First-principles data

With MACE-MPA-0 (machine-learned potential), we obtain for a neutral titanium vacancy (V<sub>Ti</sub>) (site 1 of 3) in Ti<sub>3</sub>MoSi<sub>4</sub> [Pm] (32-atom supercell, referenced to the pure elements) a formation enthalpy of 2.6 eV.

With MACE-MPA-0+D3(BJ) (machine-learned potential), we obtain for a nanosheet of Bi<sub>2</sub>S<sub>2</sub>Se [R-3m] (1L) a cleaving energy of 0.3 J/m2.

With HISS+SOC, we obtain for the (010) Li<sub>2</sub>CaI<sub>4</sub> surface [C2/m] (11.4 Å thin film) (remark: doubtful: it includes the strain energy of another functional's geometry) a surface formation energy of 0.2 J/m2.

Calculations on a neutral indium vacancy (V<sub>In</sub>) (next to 2 As and 2 Sb) in In<sub>3</sub>Al<sub>3</sub>As<sub>4</sub>Sb<sub>2</sub> [C222] (24-atom supercell, referenced to the pure elements) with HSE06 hybrid DFT (remark: doubtful: it includes the strain energy of another functional's geometry) yield a formation enthalpy of 3.7 eV.

Calculations on Ge<sub>2</sub>Si [Cmc2<sub>1</sub>] with MACE-MPA-0 (machine-learned potential) yield a formation energy of 0.0 eV/atom.

Calculations on Ir<sub>2</sub>ZnGa [Cmmm] with HSE06 hybrid DFT yield a computed band-gap energy of 0.0 eV.

With DFT (PBEsol), we obtain for InGa<sub>3</sub>N<sub>2</sub>Sb<sub>2</sub> [R3m] (remark: without LO-TO splitting) a highest optical phonon frequency at Γ of 594 cm^-1.

Calculations on a neutral Cl interstitial in PbCl2 [Fm-3m] (24-atom cell, Pb-rich) with DFT-LDA (remark: doubtful: the cell, or its vacuum, may be too small for this result) yield a formation enthalpy of 2.4 eV.

Calculations on Co substituting for Al in delafossite AgAlO2 [R-3m] (1 in 16) with HSE06 hybrid DFT yield a ΔE<sub>sub</sub> of 4.3 eV.

Calculations on LaZn<sub>5</sub>Ga<sub>7</sub> [C2] with r2SCAN+rVV10 (remark: doubtful) yield a density of states within about 0.4 eV of the Fermi energy of 0.333 states/eV per atom.

Calculations on CsCrP<sub>2</sub>S<sub>7</sub> [C2] with SOGGA yield a maximum local spin moment of 2.802 Bohr magnetons.

With DFT-LDA, we obtain for Y<sub>8</sub>Si<sub>3</sub>Te<sub>3</sub>Se [R-3m] a density of states within about 0.4 eV of the Fermi energy of 0.423 states/eV per atom.